formula & space group & case & method & remark & E$_{vac}$ − E$_{CBM}$ [eV] \\
\hline
Ga6P5Sb & Cm & (010) surface, 17.6 Å film & mBEEF & - & 4.37 \\
geikielite (MgTiO$_{3}$) & R$\bar{3}$ & (10$\bar{1}$1) facet, 16.7 Å film & r²SCAN+D3(BJ) & - & 2.68 \\
SiSn & P4$_{3}$22 & (001) facet, 11.9 Å film, hydrogen-capped & MS1 & - & 3.69 \\
RbSnCl$_{3}$ & P2$_{1}$/m & (100) facet, 10.9 Å film & PBEsol+D3(BJ) & - & 2.63 \\
Cd2ZnS2Te & Imm2 & (100) surface, 4.1 Å film & sX-LDA & - & 3.65 \\
In$_{2}$AlP$_{3}$ & Cmc2$_{1}$ & (110) facet, 11.9 Å film & r²SCAN+rVV10 & - & 3.70 \\
Ge$_{2}$SeTe & Pmc2$_{1}$ & freestanding sheet, 2 layers & rev-vdW-DF2 & doubtful: the cells may differ in a second way, such as a distortion that only some of them made, so their differences needn't come from the stated change & 4.04 \\
Nb2W2O11 & R-3m & sheet, 2 layers & HSEsol & - & 6.40 \\
SrMnTeO$_{6}$ & P312 & (11$\bar{2}$0) facet, 7.6 Å film & DFT-HSE06 & - & 4.42 \\
CaSnO$_{3}$ & R$\bar{3}$ & (11$\bar{2}$0) facet, 8.3 Å film & DFT-r2SCAN & - & 3.81 \\
cubic CaZrF$_{6}$ & - & (001) facet, 8.5 Å film & DFT-r2SCAN & - & 2.69 \\
HNiOCl & R3m & (010) facet, 6.5 Å film & DFT-HSE06 & - & 3.53 \\
ScInSe$_{2}$ & R3m & (11$\bar{2}$0) facet, 7.6 Å film & r²SCAN+SOC & - & 3.92 \\
CaZnAs & C2/m & (010) surface, 10.5 Å film & r²SCAN+rVV10 & - & 2.94 \\
NaCuBrI & P3m1 & (11$\bar{2}$0) facet, 6.5 Å film & HISS & - & 2.32 \\
alpha-ZrI$_{2}$ & P2$_{1}$/m & freestanding sheet, 1 layer & DFT-r2SCAN & - & 3.75 \\
Hg$_{3}$STe$_{2}$ & Imm2 & (100) facet, 6.7 Å film & vdW-DF-cx & - & 4.44 \\
BeZn$_{2}$STe$_{2}$ & P6$_{3}$mc & (10$\bar{1}$0) facet, 10.4 Å film & SOGGA & - & 3.55 \\
Cd$_{5}$S$_{3}$Se$_{2}$ & Imm2 & (100) facet, 8.4 Å film & DFT-HSE06 & - & 3.99 \\
HfZrS$_{2}$Se$_{2}$ & Cm & freestanding sheet, 1 layer & HSE06+D3 & - & 4.91 \\
ScInMnSe$_{3}$ & Cmcm & (110) facet, 7.4 Å film & DFT-r2SCAN & not the ground state & 4.47 \\
BiSO$_{3}$F & P2$_{1}$/m & (010) facet, 14.2 Å film & DFT-PBEsol & - & 3.33 \\
Hf$_{2}$N$_{2}$O & C2/m & (100) facet, 17.7 Å film & DFT-PBEsol & - & 2.96 \\
Ga$_{2}$BN$_{2}$P & Imm2 & (100) facet, 8.0 Å film & DFT-PBEsol & - & 4.04 \\
GeSSe & Pmm2 & freestanding sheet, 3 layers & r²SCAN+rVV10 & doubtful & 4.06 \\
LiNbO2 & R3m & (11-20) surface, 8.7 Å film & DFT-r2SCAN & - & 2.67 \\
Hf$_{4}$ZrS$_{4}$Se$_{6}$ & Cm & freestanding sheet, 1 layer & mTASK & - & 4.55 \\
scheelite-type ScVO$_{4}$ & - & (001) facet, 13.2 Å film & r²SCAN+D3(BJ)-ATM & - & 5.34 \\
Si$_{2}$CGe & Fmm2 & (100) facet, 3.5 Å film & DFT-HSE06 & - & 4.30 \\
InGaBP3 & Cm & (010) surface, 7.3 Å film & DFT-r2SCAN & - & 4.46 \\
KAuBr$_{3}$ & C2/m & (100) facet, 16.2 Å film & DFT-r2SCAN & - & 5.10 \\
SrSiAs$_{2}$O$_{8}$ & - & (100) surface slab, about 12 Å thick (on the ordered crystal's own axes), with Se for the outermost O & HISS & - & 7.10 \\